Within r2SCAN with HSE06 band edges, W on Zr's site in HfZrO4 (P21) (an ordered alloy, in the growth that favours it most, with chemical potentials relative to the elements of 0 eV for W and -4.94 eV for Zr) (remark: not checked against measurements) is found to have a defect formation energy of the +2 charge state for EF at the valence band edge of -5.48 eV, a defect formation energy of the +1 charge state for EF at the valence band edge of -2.43 eV, a defect formation energy of the 0 charge state for EF at the valence band edge of 0.91 eV, a defect formation energy of the -1 charge state for EF at the valence band edge of 5.96 eV, a defect formation energy of the -2 charge state for EF at the valence band edge of 10.55 eV and a defect formation energy of the -3 charge state for EF at the valence band edge of 15.41 eV.

Ni on Hf's site in monoclinic HfO2 (P21/c) (with the pure elements as reservoirs) was studied in HSE06 hybrid DFT (remark: a hybrid suits this metal reservoir poorly; not checked against measurements), where its defect formation energy of the -3 charge state for EF at the valence band edge equals 18.75 eV.